Calculated properties

Task: estimate the DFT (LDA) result for rhombohedral NaNbN₂ (No. 166).
Answer: calculated band gap Eg 1.0 eV

Task: estimate the HISS result for Sr3VAsO8 (R3m).
Answer: calculated band gap Eg 6.6 eV

Task: estimate the DFT-HSE06 result for orthorhombic Sn₃GeSi₂ (No. 44).
Answer: lowest ω_opt(Γ) (< 0 if imaginary) 52.34 cm-1

Q: What does DFT-r2SCAN give for cubic LiTaIrAl (No. 216) (pressurized to 8 GPa)?
A: The static dielectric constant κ is 29.

Task: estimate the DFT-HSE06 result for tetragonal TiRh₄Zn₂Ga (No. 123).
Answer: average DOS within approximately ±0.2 eV of the Fermi level 0.156 states/eV per atom

Task: estimate the DFT-PBEsol result for rhombohedral Ti₃NbC₂ (No. 166).
Answer: intrinsic resistivity at 300 K 33 μΩ-cm

Task: estimate the DFT-r2SCAN result for hexagonal Sc₃CoAl₃Ge₂ (No. 189).
Answer: average volume per atom 17 Å^3/atom

Q: What does DFT-PBEsol give for trigonal Ba₃S₂Te (No. 164)?
A: The average volume per atom is 35 Å^3/atom.